Relaxed structures from a DFT study of one impact of a neutral 25 eV Xe atom on Si(100)-(2×1), with one Br on each dimer atom; incident along the normal, aimed at a point 0.1 Å from the highest Si atom, on a line that passes 0.77 Å from Br 2.1 Å above the top and 0.10 Å from Si at the top

They can include metastable forms, forms that only their symmetry keeps from distorting, and reference structures, such as a clean host or a free molecule. Many lattices were held, and may come from another functional. Learned potentials proposed many of the starting structures, and made any amorphous part.

A slab after an impact (16 Br, 32 H and 144 Si atoms), relaxed in r2SCAN with the first 64 atoms held:
192
Lattice="10.8715 10.8715 0 -10.8715 10.8715 0 0 0 27.7" pbc="T T F"
H 0.806 0.806 2.004
H 1.912 1.912 2.004
H -1.914 3.522 2
H 3.524 3.524 2.004
H -0.804 4.632 2
H 4.63 4.63 2.004
H -4.63 6.241 2.004
H 0.804 6.24 2
H 6.242 6.242 2.004
H -3.524 7.348 2.004
H 1.914 7.349 2
H 7.348 7.348 2.004
H -7.35 8.958 2
H -1.912 8.959 2.004
H 3.522 8.958 2
H 8.959 8.959 2.004
H -6.24 10.067 2
H -0.806 10.066 2.004
H 4.632 10.067 2
H 10.066 10.066 2.004
H -4.632 11.676 2
H 0.806 11.677 2.004
H 6.24 11.676 2
H -3.522 12.785 2
H 1.912 12.784 2.004
H 7.349 12.785 2
H -1.914 14.394 2
H 3.524 14.395 2.004
H -0.804 15.503 2
H 4.63 15.502 2.004
H 0.804 17.111 2
H 1.914 18.221 2
Si 0 0 2.927
Si -2.718 2.718 2.927
Si 2.718 2.718 2.927
Si -5.436 5.436 2.927
Si 0 5.436 2.927
Si 5.436 5.436 2.927
Si -8.154 8.154 2.927
Si -2.718 8.154 2.927
Si 2.718 8.154 2.927
Si 8.154 8.154 2.927
Si -5.436 10.872 2.927
Si 0 10.872 2.927
Si 5.436 10.872 2.927
Si -2.718 13.589 2.927
Si 2.718 13.589 2.927
Si 0 16.307 2.927
Si -1.359 1.359 4.286
Si -4.077 4.077 4.286
Si 1.359 4.077 4.286
Si -6.795 6.795 4.286
Si -1.359 6.795 4.286
Si 4.077 6.795 4.286
Si -9.513 9.513 4.286
Si -4.077 9.513 4.286
Si 1.359 9.513 4.286
Si 6.795 9.513 4.286
Si -6.795 12.231 4.286
Si -1.359 12.231 4.286
Si 4.077 12.231 4.286
Si -4.077 14.948 4.286
Si 1.359 14.948 4.286
Si -1.359 17.666 4.286
Si 0.116 8.084 5.536
Si -2.692 5.367 5.574
Si -8.158 10.878 5.634
Si 2.693 10.887 5.636
Si -5.449 13.601 5.626
Si 5.419 13.606 5.634
Si -2.732 16.323 5.629
Si -0.018 19.036 5.627
Si 0.004 2.713 5.653
Si 2.729 5.425 5.653
Si -5.419 8.163 5.687
Si 5.423 8.165 5.658
Si -2.711 10.856 5.655
Si 8.143 10.882 5.657
Si -0.021 13.602 5.662
Si 2.704 16.321 5.659
Si -1.167 9.429 6.842
Si -4.056 6.645 6.922
Si -1.38 4.072 7.002
Si 1.372 6.796 7.008
Si 4.041 9.547 6.995
Si -6.833 9.554 7.045
Si -9.51 12.222 7.011
Si 1.326 12.217 7.018
Si -4.133 12.269 7.023
Si 6.757 12.258 6.998
Si -6.786 14.941 7.012
Si 4.061 14.944 7.012
Si -1.404 14.977 7.004
Si -4.078 17.663 7.005
Si 1.314 17.691 7
Si -1.359 20.379 7.005
Si -2.225 7.622 8.008
Si 2.631 2.803 8.362
Si 5.436 5.437 8.368
Si -0.049 5.476 8.35
Si 2.675 8.209 8.36
Br -3.489 9.485 8.402
Si -0.032 10.825 8.379
Si 5.379 10.921 8.361
Si 10.867 10.866 8.366
Si -5.767 11.179 8.417
Si 2.701 13.572 8.365
Si 8.095 13.626 8.362
Si -2.801 13.654 8.371
Si 5.441 16.284 8.382
Si -0.065 16.353 8.364
Si -2.719 19.02 8.363
Si 2.631 19.086 8.364
Si 4.045 6.823 9.634
Si 6.762 9.54 9.635
Si -1.475 12.22 9.64
Si 9.484 12.254 9.635
Si 1.296 14.944 9.634
Si 4.006 17.685 9.611
Si 1.291 4.138 9.669
Si 1.331 9.528 9.813
Si -9.549 9.555 9.831
Si 4.038 12.251 9.806
Si -4.13 14.979 9.835
Si 6.768 14.957 9.819
Si -1.391 17.692 9.811
Si -1.315 6.745 9.914
Si -7.007 12.447 9.913
Si -4.725 10.05 10.201
Si -0.083 13.586 10.95
Si 2.661 16.317 10.948
Si -0.088 2.781 10.969
Si 2.635 5.531 10.968
Si 5.39 8.19 10.953
Si 8.114 10.908 10.953
Si -5.649 8.153 11.081
Si -2.76 5.427 11.24
Si -0.014 8.204 11.244
Si 2.676 10.899 11.204
Si -2.869 11.082 11.167
Si 5.396 13.61 11.205
Si -2.766 16.349 11.21
Si -0.046 19.064 11.207
Si -8.259 10.95 11.275
Si -5.525 13.704 11.292
Si -4.192 6.914 12.437
Si 6.67 6.901 12.444
Si -1.511 9.639 12.438
Si 9.404 9.627 12.445
Si 1.232 12.323 12.436
Si -1.338 14.918 12.447
Si 3.972 15.05 12.434
Si 1.395 17.64 12.432
Si 1.202 1.539 12.481
Si -1.254 4.106 12.507
Si 3.877 4.24 12.479
Si 1.308 6.694 12.511
Si 4.09 9.471 12.452
Si 6.832 12.204 12.451
Si -6.851 9.526 12.591
Si -4.115 12.348 12.681
Si -2.249 2.292 13.644
Si 3.129 7.681 13.646
Si 7.605 8.696 13.637
Si 5.897 10.402 13.638
Si 2.169 14.125 13.628
Si 0.474 15.841 13.624
Si 2.024 3.405 13.681
Si 4.863 6.003 13.652
Si -3.265 8.691 13.658
Si -0.569 11.427 13.668
Si 10.298 11.43 13.655
Si 4.885 16.851 13.657
Si 3.149 18.543 13.728
Si -4.976 10.416 13.764
Si -2.239 13.192 13.782
Si 0.322 5.102 13.974
Br 5.428 5.442 15.728
Br -2.617 8.001 15.672
Br 8.113 8.178 15.739
Br -0.03 10.841 15.742
Br 5.393 10.912 15.742
Br 10.841 10.88 15.739
Br -8.127 13.565 15.694
Br 2.661 13.597 15.729
Br 5.421 16.308 15.742
Br -0.04 16.355 15.722
Br -2.698 2.81 15.766
Br 2.627 8.135 15.769
Br 2.622 18.954 15.845
Br -5.414 10.788 15.91
Br -2.605 13.681 15.919
